Calculated properties

Cl_O defect in melt-quenched amorphous InGaZnO4 (quench rate: 270 K/ps), charge -1, as a chloride ion, with two electrons trapped near it, with Cl bonded to Zn at 2.27 Å | r²SCAN (remark: a learned potential made the glass) | highest harmonic frequency from a partial Hessian of the defect atoms only: 255 cm⁻¹ | Bader effective charge of that Cl: -0.69 e
polar orthorhombic (Pca21) Hf0.5Zr0.5O2 with Ce on 12.5% of the cation sites, stress-free, one quasi-random Hf14Zr14Ce4O64 cell, uniform polarization reversal through the tetragonal structure | r2SCAN+rVV10 (remark: not checked against measurements) | ΔE_sw (switching barrier): 40.6 meV per formula unit | ΔE(reversed − initial), same dopant site occupancy: 3.4 meV per formula unit | spontaneous polarization P_s (half the switched charge along c): 48.5 μC cm⁻²